r²SCAN predicts that iron trialuminide (FeAl3) (space group P42/mnm, #136) has a median energy of the optical transitions of 2.937 eV.
HISS predicts that the (110) surface of Co2Ni2GeSi3 (space group Fmm2) (6.6 Å film) (remark: doubtful) has a work function of 4.8 eV.
BEEF-vdW gives the (11-20) surface of AuSn2Sb (space group R3m) (4.1 Å film) a density of states within about 0.2 eV of the Fermi level of 0.467 states/eV per atom.
r2SCAN+rVV10 predicts that Bi3GaS3Te3 (space group Pm, #6) has a volume of 30 Å³/atom.